crystal & space group & functional & result \\
\hline
MnTaS4 & P2/m & r2SCAN+rVV10 & sizes of spin moments (with spin-orbit coupling, Mn) 3.53 μB; net spin moment (with spin-orbit coupling) 3.84 μB per formula unit \\
pentacopper silicide (Cu5Si) & Cmmm, orthorhombic & DFT-r2SCAN & nearest neighbours (Cu–Si) 2.49 Å; nearest neighbours (Cu–Cu) 2.50 Å \\